Simulation summary

Ti6C5O (C2/m, monoclinic), neutral vacant Ti site (site 2 of 2), 36-site supercell, all Δμ = 0 relative to the elemental phases; optPBE-vdW (remark: doubtful: it includes the strain energy of another functional's geometry); formation energy E_f: 6.3 eV
CdI2-type CaI2 (P-3m1); rVV10; electron effective mass m*: 0.70 m0
(111)-oriented WFr2Br6 surface (Fm-3m, cubic), 6.2 Å thick film; DFT-PBEsol; DOS within ~0.2 eV of EF: 1.439 states/eV per atom
Al2CaO4 (P2_1/m, monoclinic); DFT-r2SCAN; calculated Eg: 5.7 eV
GaInS2Se (Cm, monoclinic); DFT (LDA); calculated max. energy gap near EF: 0.204 eV; calculated HOMO-LUMO gap: 0.204 eV
(110)-oriented MnV2Ti2 surface (I4/mmm, tetragonal), 8.5 Å thick film; DFT-r2SCAN; surface energy per unit area: 2.5 J m-2
Ga2AgAu4La (R-3m, rhombohedral); DFT-r2SCAN; cell volume per atom: 20 A^3/atom
Al2Ga6N5P3 (Cm, monoclinic), neutral native Ga interstitial, 32-atom simulation cell; DFT-r2SCAN; largest host-atom relaxation distance: 0.277 Å